First-principles data

Q: What does rev-vdW-DF2 give for r-BN (+2% uniaxial strain along [11-20])?
A: The E(ε) − E(0) is 8.909 meV per atom and the tension-positive uniaxial stress is 15.97 GPa.